DFT results

At the r2SCAN meta-GGA level, ZnBeSe<sub>2</sub>(0 0 1) (P-4m2, tetragonal) (half a layer of Be termination above Se, from the bulk band edges) shows an ionization potential of 5.68 eV.

At the r2SCAN+rVV10 with HSE06 band edges level, Sc vacancy in ScInTe3 (Cmc21) (remark: further charges may be stable) shows a trap level E<sub>t</sub> − E<sub>v</sub> (+/-) of 0.25 eV, a trap depth E<sub>c</sub> − E<sub>t</sub> (+/-) of 0.91 eV, a trap level E<sub>t</sub> − E<sub>v</sub> (-/3-) of 0.46 eV and a trap depth E<sub>c</sub> − E<sub>t</sub> (-/3-) of 0.70 eV.

At the r2SCAN meta-GGA level, a random mixed crystal of Cu<sub>2</sub>Cd<sub>0.25</sub>Fe<sub>0.75</sub>GeSe<sub>4</sub> (I-42m, tetragonal) shows a formation energy of -0.35 eV atom⁻¹.

At the r2SCAN with HSE06 band edges level, Y on Ba's site in BaPt2S3 (P41212) shows a trap level E<sub>t</sub> − E<sub>v</sub> (+/0) of 2.02 eV and a trap depth E<sub>c</sub> − E<sub>t</sub> (+/0) of 0.05 eV.

At the HSE06 hybrid DFT level, Na<sub>i</sub> migration in ordered crystalline InGaZnO<sub>4</sub> (q=+1) shows a migration barrier along [0 1 0] of 0.73 eV.

According to r2SCAN+rVV10, ordered Mg<sub>0.25</sub>Zn<sub>0.75</sub>Te(1 1 0) (I-42m, tetragonal) (MgZnTe<sub>2</sub> termination above Te, from the bulk band edges) has an ionization potential of 5.49 eV.

At the PBE0 level, the Al–B complex (Al<sub>Mg</sub>–B<sub>Mg</sub>) in rock-salt MgO (remark: Al_Mg–B_Mg(-3) can rearrange into a lower defect; Al_Mg–B_Mg(-3) has rearranged away from the named sites; the host may rearrange around Al_Mg–B_Mg(-3); some electrons of Al_Mg–B_Mg(-3) may be the host's own; Al_Mg–B_Mg can rearrange into a lower defect) shows a metastable trap level E<sub>t</sub> − E<sub>v</sub> (2-/3-) of 6.68 eV.

According to r2SCAN with HSE06 band edges, interstitial H in BaSb2O6 (P-31m) (in the growth that favours it most) (remark: further charges may be stable) has a defect formation energy at the valence band maximum (q = +1) of -2.34 eV and a defect formation energy at the valence band maximum (q = -1) of 7.21 eV.